Simulation summary

[GGA-PBEsol] orthorhombic ordered Ga0.2Al0.8N (space group #44), +1% uniaxial strain along [100], other dimensions held: calculated Eg^dir = 3.119 eV